- Ti3AlC(001)/a-HfO2/Ti3AlC(001) MIM structure, Al atom (bonded to 1 O at 1.85 Å and 6 Ti at 2.73 to 2.85 Å; bonded to the added O; 0.3 Å into the electrode from the electrode's outer plane) at interstitial O (1.2 Å outside the electrode's outer plane) in a stack: LAK ΔSCF on r²SCAN geometries (remark: atoms' shifts narrowly missed their lab check; one small model of the interface; includes a wider rearrangement of the stack; the stack's own moments are left out; the frozen core made Al's shifts 12% off in test molecules) change in the same atom's Al 2p binding energy on introducing the defect 0.63 eV
- amorphous Al2O3 on an amorphous InGaZnO4 substrate, Al atom (bonded to 4 O at 1.78 to 1.86 Å and 1 Cl at 2.49 Å; bonded to the added Cl; at the interface) at an O vacancy with added 2 Cl (charge +2; 1.2 Å into the amorphous InGaZnO4 from the interface) in a stack: r²SCAN ΔSCF on HSE06 geometries (remark: atoms' shifts narrowly missed their lab check; one small model of the interface; includes a wider rearrangement of the stack; the frozen core made Al's shifts 12% off in test molecules) change in the same atom's Al 2p binding energy on introducing the defect 1.34 eV